r2SCAN run on amorphous InGaO_x (In/Ga = 1/2), O atom (bonded to 1 In and 2 Ga; 2.63 Å from the defect) at interstitial H (charge -1; as a hydroxyl; nearest metals Ga at 2.5 Å, Ga at 2.6 Å, In at 2.8 Å, In at 3.0 Å and In at 3.1 Å) (remark: not checked against measurements; a learned potential made the glass; metals trap two of the electrons, and in HSE06 such forms are almost never as stable as charge +1; includes a lasting rearrangement of the glass; without the cell's charged background, about 0.2 eV higher per unit of positive charge; with the core hole its sign may differ) finished: initial-state O 1s binding-energy shift (relative to its element's mean in the defect-free film) = 0.27 eV, initial-state O 1s binding-energy shift (relative to the same atom without the defect) = 0.00 eV
r2SCAN run on amorphous In-Zn oxide (In:Zn = 5:1), O atom (bonded to 3 In; 3.62 Å from the defect) at two interstitial H from a split H2 (charge 0; as one H on metal and a hydroxyl; the metals nearest to either H are In at 1.8 Å, Zn at 2.3 Å, Zn at 2.4 Å, In at 2.8 Å and In at 2.8 Å) (remark: not checked against measurements; a learned potential made the glass; with the core hole its sign may differ) finished: initial-state O 1s binding-energy shift (relative to its element's mean in the defect-free film) = -0.17 eV, initial-state O 1s binding-energy shift (relative to the same atom without the defect) = 0.08 eV
r2SCAN run on a-In–Ga–Zn–O with cation ratio In:Ga:Zn = 2:1:3, O atom (bonded to 1 In, 1 Ga and 2 Zn; 2.86 Å from the defect) at an O vacancy holding one H (charge -1; as H on metal; the missing O was bonded to 2 In, 1 Ga and 1 Zn; nearest metals In at 2.0 Å, In at 2.2 Å, Zn at 2.5 Å, Ga at 3.0 Å and Zn at 3.1 Å) (remark: not checked against measurements; a learned potential made the glass; metals trap two of the electrons, and in HSE06 such forms are almost never as stable as charge +1; without the cell's charged background, about 0.2 eV higher per unit of positive charge; with the core hole its sign may differ) finished: initial-state O 1s binding-energy shift (relative to its element's mean in the defect-free film) = 0.07 eV, initial-state O 1s binding-energy shift (relative to the same atom without the defect) = 0.16 eV
r2SCAN run on amorphous InZnO_x (In/Zn = 1/5), O atom (bonded to 1 In and 3 Zn; 3.81 Å from the defect) at an O vacancy holding two H (charge 0; as two H on metals; the missing O was bonded to 2 In and 2 Zn; nearest metals Zn at 2.1 Å, Zn at 2.1 Å, In at 2.2 Å, In at 2.8 Å and Zn at 3.2 Å) (remark: not checked against measurements; a learned potential made the glass; with the core hole its sign may differ) finished: initial-state O 1s binding-energy shift (relative to its element's mean in the defect-free film) = 0.10 eV, initial-state O 1s binding-energy shift (relative to the same atom without the defect) = 0.01 eV